Simulation summary

- scandium molybdate (space group Pbcn, orthorhombic): DFT-r2SCAN bulk modulus B0 33 GPa
- Bi6Ca4O13 (space group Amm2, orthorhombic): r²SCAN with spin–orbit coupling energy separation of the spin-split valence bands 0.00 meV, linear-in-k valence-band spin-splitting parameter 0.09 eV Å, spin splitting of the conduction band 31 meV, spin-splitting coefficient αCB 0.86 eV Å
- InSc3Sn2 (space group C2/c, monoclinic): DFT-r2SCAN electronic density of states at the Fermi level N(EF) 0.76 per eV per atom
- AgCoIrO6 (space group P-31c, trigonal): DFT-HSE06 calculated band gap 0.00 eV